Computed values

| formula | symmetry | system | theory | D(E) averaged from about 0.4 eV below to about 0.4 eV above E_F [states/eV per atom] |
|---|---|---|---|---|
| Hf4O | C2/c | tantalum incorporated on the hafnium sublattice (14-fold site), 1 out of 24 | DFT-HSE06 | 0.410 |
| Zn2ScGe | P4/mmm | indium incorporated on the germanium sublattice, 1 out of 8 | DFT-PBEsol | 0.307 |
| VW2Si6 | I4/mmm | Mn substituting for V, 1 in 4 | HSE12 | 0.134 |
| Ir3Mo | P63/mmc | - | DFT-PBEsol | 0.611 |
| NbRu2Ni | P4/mmm | Zr substituting for Nb, 1 in 8 | DFT-r2SCAN | 0.800 |
| Sc6In2N | Fm-3m | neutral H interstitial, 36-atom cell | optPBE-vdW | 0.929 |
| RuZr6Te2 | P31m | phosphorus incorporated on the tellurium sublattice, 1 out of 6 | r2SCAN+SOC | 0.730 |
| W2VCN2 | P3m1 | neutral oxygen interstitial, 24 atoms per supercell | DFT-r2SCAN | 0.339 |